{"formula": "(In, Nb) co-doped monoclinic ZrO2 (P21/c) with 6.25% In and 6.25% Nb on the cation sites", "case": "stress-free, one quasi-random Zr28In2Nb2O64 cell", "xc": "HSE06", "remark": "not checked against measurements", "shortest edge of the pseudocubic cell [Å]": 5.142, "middle edge of the pseudocubic cell [Å]": 5.187, "longest edge of the pseudocubic cell [Å]": 5.324}